a single Ni adatom on Cu(110) under 1.5% of biaxial tension was studied in r2SCAN+rVV10, where its closest Cu separation at the diffusion saddle point (lowest-barrier hop) equals 2.29 Å, its saddle-point height over the outermost atom of the clean surface, lowest-energy hopping path equals 1.04 Å, its Bader charge at the saddle point of the lowest-barrier hop equals 0.05 e and its absolute Hirshfeld spin moment of the adatom at the saddle point of the easiest hop equals 0.97 Bohr magnetons.